Calculated properties

TaBe2 (Fd-3m)
functional: r²SCAN
interband ε2 (0.5 eV): 50
interband ε2 (0.75 eV): 52
interband ε2 (1 eV): 116
interband ε2 (1.25 eV): 26
interband ε2 (1.5 eV): 34
interband ε2 (2 eV): 15

SrMgPd2Ge2 (P-3m1)
functional: r²SCAN
interband ε2 (0.5 eV): 19
interband ε2 (0.75 eV): 33
interband ε2 (1 eV): 23
interband ε2 (1.25 eV): 15
interband ε2 (1.5 eV): 11
interband ε2 (2 eV): 11

CuAgZn6 (Pmm2)
functional: r²SCAN
interband ε2 (0.5 eV): 77
interband ε2 (0.75 eV): 23
interband ε2 (1 eV): 9.8
interband ε2 (1.25 eV): 6.5
interband ε2 (1.5 eV): 6.9
interband ε2 (2 eV): 25

NiPt4Al (Cmmm)
functional: r²SCAN
interband ε2 (3 eV): 12
interband ε2 (5 eV): 5.8

Mg3Pd2 (R-3)
functional: r²SCAN
interband ε2 (3 eV): 6.2
interband ε2 (5 eV): 3.4

Ir2NiGa (P4/mmm)
functional: r²SCAN
interband ε2 (3 eV): 17
interband ε2 (5 eV): 6.9

La2Au3Zn4Ga (P-4m2)
functional: r²SCAN
interband ε2 (0.5 eV): 95
interband ε2 (0.75 eV): 55
interband ε2 (1 eV): 34
interband ε2 (1.25 eV): 29
interband ε2 (1.5 eV): 22
interband ε2 (2 eV): 14

Y2Ir2Zn15 (R-3m)
functional: r²SCAN
interband ε2 (3 eV): 11
interband ε2 (5 eV): 7.7